Calculated properties

formula, system, method, remark, result
SiH4 adsorbed on Rh(111) precovered with 2.5 Me-amd per nm², "1.57 nm² cell, Me-amd: N,N'-dimethylacetamidinate", rev-vdW-DF2, it may split as it lands, net atoms-in-molecules (AIM) charge of the adsorbate 0.00 e; change in surface work function after adsorption 0.02 eV; ω_max of the adsorbate (harmonic) 2181 1/cm
Ir(cyclo[C(CH2CH2)CHCHCHCH])(chd) adsorbed on Ir(100), "chd: 1,3-cyclohexadiene", rev-vdW-DF2, "an adsorbate's ring lies on the surface, and has nearly left its metal; some starts fell apart, so it may be short-lived", net atoms-in-molecules (AIM) charge of the adsorbate -0.24 e; adsorption-induced work function shift Δφ for a surface area of 1.86 nm² per adsorbate -1.16 eV; ω_max of the adsorbate (harmonic) 3097 1/cm
Mo(C6H6)2(ads) on NH-precovered Mo(321) with a NH areal density of 10.8 × 10^14 cm⁻², surface cell area 1.67 nm², rev-vdW-DF2, an adsorbed state may be short-lived; it may split as it lands, net atoms-in-molecules (AIM) charge of the adsorbate -0.03 e; change in surface work function after adsorption -0.08 eV; ω_max of the adsorbate (harmonic) 3075 1/cm